DFT results

We ran r2SCAN molecular dynamics on the recoil ejection of SiH from the surface of initially bare Si(100), with buckled dimers (p(2×2)), then modified (added HBr: 0.8 per nm²) (kick along the outward normal to the group SiH as a whole, which has 3 Si-Si bonds to the surface and whose Si lies 2.02 Å below the highest atom, 1.18 nm² cell at 0 K, one trajectory after a recoil of 8.174 eV) and found that its SiH kinetic energy perpendicular to the surface at 7.47 fs is 7.11 eV, its SiH kinetic energy perpendicular to the surface at 15.62 fs is 4.88 eV, its SiH kinetic energy perpendicular to the surface at 26.1 fs is 2.56 eV, its SiH kinetic energy perpendicular to the surface at 39.28 fs is 1.57 eV, its SiH kinetic energy perpendicular to the surface at 56.06 fs is 1.01 eV and its SiH kinetic energy perpendicular to the surface at 76.09 fs is 0.77 eV.